Simulation summary

compound; space group; functional; remark; energy relative to the P-6 order [meV/atom]
hexagonal Al3CoIrNiZr3; P-62c; r²SCAN+rVV10; doubtful: it includes the strain energy of another functional's geometry; 5.186
hexagonal RuSeTeTi6; P-62c; MS-B86bl; doubtful: it includes the strain energy of another functional's geometry; 17.85
hexagonal Al3CuIrNiY3; P-62m; MS-B86bl; doubtful: it includes the strain energy of another functional's geometry; 0.998